* Pb₂SnSeTe₂ (space group No. 156): SCAN (remark: doubtful: it includes the strain energy of another functional's geometry) energy of formation -0.4 eV per atom
* HfZrCSb (space group P63mc), neutral Sb vacancy, 32-atom cell: r2SCAN meta-GGA mean outward shift of the defect site's first shell of neighbours -0.013 Å, largest shift of a host atom 0.070 Å
* Na₂CdGeSe₄ (space group No. 82), Ga_Ge defect, substituted fraction x = 1/4: r2SCAN meta-GGA substitution energy 0.4 eV
* Pt4Ag5 (space group I4/mmm), (110) surface, 12.0 Å film: TM (remark: doubtful: it includes the strain energy of another functional's geometry) surface energy 2.1 J/m²
* WFe₂Al(1 1 0) (space group No. 123), d_slab = 8.1 Å: optB86b-vdW density of states within about 0.2 eV of the Fermi level 0.681 states/eV per atom
* AgAlSe2 (space group R-3m), (11-20) surface, 5.6 Å film: TM electron affinity 4.3 eV
* HfNbMnCo (space group No. 216): PBEsol+DMFT largest lasting moment of a d shell in the paramagnet 0.633 μB, largest instantaneous moment of a d shell 1.826 μB
* RuPtCuAl (space group No. 47): WC (remark: doubtful: it includes the strain energy of another functional's geometry) energy of mixing from Pt2CuAl and Ru2CuAl in the P4/mmm structure 24.18 meV/atom
* Mn₅Fe (space group No. 65): DFT (PBEsol) (remark: doubtful) net moment 0.0 μB per atom
* Rb₂CrCl₄(1 0 0) (space group No. 139), d_slab = 9.9 Å: HSE06 hybrid DFT (remark: doubtful: it includes the strain energy of another functional's geometry) surface energy 0.1 J/m²
* Ca₂LuSbO₆ (space group No. 148), V_Ca× defect, 40-atom host supercell: AM05 net spin moment of the cell 2 μB, largest spin moment on one atom 0.202 μB
* Hf₅Mn₄Fe (space group No. 123): SevenNet-0 (machine-learned potential) volume 16 Å³ per atom
* Mg₂PtPd (space group No. 65): r2SCAN meta-GGA density of states within about 0.4 eV of the Fermi level 0.230 states/eV per atom
* InGaNAs (space group No. 156): r2SCAN meta-GGA density of states within about 0.4 eV of the Fermi level 0.077 states/eV per atom
* TiVRhGa (space group No. 216), Ru_Rh defect, substituted fraction x = 1/8: r2SCAN+rVV10 substitution energy 0.5 eV
* Nb₂CP MAX phase(112̄0), d_slab = 8.2 Å: DFT (PBEsol) density of states within about 0.2 eV of the Fermi level 0.620 states/eV per atom
* Tl₅BiSe₄(1 1 0) (space group No. 12), d_slab = 8.3 Å: LAK electron affinity 3.0 eV
* Sr₂HgGe(1 1 0) (space group No. 225), d_slab = 13.6 Å: r2SCAN+SOC surface energy 0.6 J/m²
* LaYAgZn (space group F-43m), Li substituting for Ag, 1 in 8: r2SCAN+rVV10 density of states within about 0.4 eV of the Fermi level 0.896 states/eV per atom
* Mg2TiRh4In (space group P4/mmm), neutral Rh vacancy, 32-atom cell, from the pure elements: BLYP (remark: doubtful: it includes the strain energy of another functional's geometry) defect formation energy 1.3 eV
* Rb₂LiVBr₆ (space group No. 164), Va_Rb× defect, 30-atom host supercell: r2SCAN meta-GGA (remark: doubtful: the cells may be in different spin or electronic states, so their differences needn't come from the stated change) density of states within about 0.4 eV of the Fermi level 0.246 states/eV per atom
* ordered In₀.₂Al₀.₈As₀.₄Sb₀.₆ (space group No. 8): rMS-RPBEl mean electron mass 0.27 electron masses
* InSbTe3 (space group Pnma), sheet, 4 layers: DFT-LDA ionization potential 5.1 eV
* Zr₃Ta₂WC₆ (space group No. 1), V_Zr× defect (site 2 of 3), 36-atom host supercell: DFT (PBEsol) mean outward shift of the defect site's first shell of neighbours 0.027 Å, largest shift of a host atom 0.179 Å